r²SCAN run on BaPdCuGa [No. 160], -1.5% biaxial strain in the (0001) plane (remark: without LO-TO splitting) finished: maximum zone-center phonon frequency (no LO-TO splitting) = 218 1/cm
r²SCAN run on Ta3Co [No. 123] (remark: without LO-TO splitting) finished: maximum zone-center phonon frequency (no LO-TO splitting) = 206 1/cm
r²SCAN+rVV10 run on Ba2AsTaO6 [No. 225] finished: volume per atom = 14 Å3/atom
rev-vdW-DF2 run on ZrTaC2 [R-3m] finished: calculated electronic band gap = 0.0 eV
HISS run on ordered LaAl1.5Ga0.5 [No. 25], on the lattice of La2Al3Si (remark: doubtful) finished: density of states within about 0.2 eV of the Fermi energy = 0.451 states/eV per atom
PBEsol on HSE06 bands with spin–orbit coupling run on Y2SSe2 [No. 71], +1.5% biaxial strain in the (100) plane finished: electron mobility (directional average, 300 K) = 49.40 cm²/Vs, average electron mobility in the strained plane at 300 K = 34.35 cm²/Vs, cross-plane electron mobility (normal to the strained plane, 300 K) = 79.50 cm²/Vs, direction-averaged hole drift mobility at 300 K = 54.79 cm²/Vs, in-plane averaged hole mobility μ_h (strained plane, T = 300 K) = 38.41 cm²/Vs, out-of-plane hole mobility at 300 K (normal to the strain plane) = 87.55 cm²/Vs
HISS+SOC run on Ba2HgS2Br2 [No. 12] finished: bulk modulus K = 11 GPa
r²SCAN run on YSc2Al3N6 [No. 164] (remark: without LO-TO splitting) finished: maximum zone-center phonon frequency (no LO-TO splitting) = 746 1/cm